Simulation summary

Formula	System	Theory	Remark	Result
bond scission of adsorbed Pt(CH₂CHCH₂)₂ that gives Pt(CH₂CHCH₂)(CH₂CCH₂)* and H* on platinum (111)	-	harmonic transition-state theory on rev-vdW-DF2	this method missed its lab check on barriers	log₁₀ of the forward rate constant kf (s⁻¹) at 200 °C 7.2; log₁₀ of the forward rate constant kf (s⁻¹) at 300 °C 8.3; log₁₀ of the forward rate constant kf (s⁻¹) at 400 °C 9.1; 300 °C reverse rate constant per site at unit coverages, log10(k/s⁻¹) 6.7; log10 of the reactive uptake coefficient per gas-surface collision at T = 300 °C 0.0
borophosphosilicate glass (Si₂₈B₆P₄O₇₅, B:P:Si = 3:2:14)	reaction B-O + CH3OH → B-OCH3 + H-O of one molecule with one B-O bond, at one 1.37 Å bond picked for a low transition state, with the attacked B bonded to 3 O, and the leaving O to 1 B and 1 Si at an angle of 125° to the bond	rev-vdW-DF2 on r2SCAN+rVV10 geometries	the same calculation in r2SCAN+rVV10 missed its lab check on reaction energies; the glass is a bond-switching model	reaction energy ΔE referenced to the isolated molecule and the bare glass, negative if favorable -0.10 eV